DFT results

r²SCAN predicts that Mn3Fe2Pt (P3m1) (remark: not the ground state) has a transverse speed of sound in a polycrystal of 2.128 km/s and an elastic Debye temperature of 292.6 K.
r²SCAN gives Mn2Co4SiGe (P4/mmm) a transverse speed of sound in a polycrystal of 3.764 km/s and an elastic Debye temperature of 558.2 K.
r2SCAN+D3(BJ) predicts that InPS (C2/m) has a transverse speed of sound in a polycrystal of 1.766 km/s and an elastic Debye temperature of 200.1 K.
PET-MAD-S 1.6 (machine-learned potential) predicts that W2Ru4IrPt (P1) has a transverse speed of sound in a polycrystal of 2.991 km/s and an elastic Debye temperature of 408.6 K.
MACE-MPA-0 (machine-learned potential) gives magnesium aluminum selenide (MgAl2Se4) (Aem2) a transverse speed of sound in a polycrystal of 2.391 km/s and an elastic Debye temperature of 266.8 K.
PET-MAD-S 1.6 (machine-learned potential) predicts that Rb4BeAsP (P1) has a transverse speed of sound in a polycrystal of 1.459 km/s and an elastic Debye temperature of 146.3 K.
r²SCAN gives NiAs-type chromium(II) sulfide (same cell size and shape as TiS) a transverse speed of sound in a polycrystal of 3.375 km/s and an elastic Debye temperature of 438.8 K.
MACE-MPA-0 (machine-learned potential) predicts that intermetallic La6Co2Pd (P-31c) has a transverse speed of sound in a polycrystal of 1.205 km/s and an elastic Debye temperature of 125.4 K.
PET-OMat-S (machine-learned potential) predicts that intermetallic NbW5Mo2 (P4_2/mmc) has a transverse speed of sound in a polycrystal of 2.784 km/s and an elastic Debye temperature of 365.5 K.
In the lab, U (Cmcm) shows a transverse speed of sound of 1940 m/s (293 K) and a Debye temperature of 160 K (approximate value). BEEF-vdW predicts that alpha-uranium metal has a transverse speed of sound in a polycrystal of 2.349 km/s and an elastic Debye temperature of 282.8 K.
r²SCAN predicts that Cd6SSe2Te3 (Pmm2) has a transverse speed of sound in a polycrystal of 1.632 km/s and an elastic Debye temperature of 173.5 K.
PET-OMat-S (machine-learned potential) gives NaPrRuH6 (P4/nmm) a transverse speed of sound in a polycrystal of 2.227 km/s and an elastic Debye temperature of 327.9 K.
BEEF-vdW predicts that GaBPAs (R3m) has a transverse speed of sound in a polycrystal of 3.981 km/s and an elastic Debye temperature of 503.7 K.
r²SCAN predicts that cesium gold antimonide (Cs2AuSb) (Cmcm) has a transverse speed of sound in a polycrystal of 0.911 km/s and an elastic Debye temperature of 87.23 K.
PET-OMat-S (machine-learned potential) predicts that palladium platinum silicide (PdPt3Si4) (Cc) has a transverse speed of sound in a polycrystal of 2.394 km/s and an elastic Debye temperature of 322.3 K.
r²SCAN predicts that CaPb2Te3 (Immm) has a transverse speed of sound in a polycrystal of 1.913 km/s and an elastic Debye temperature of 194.6 K.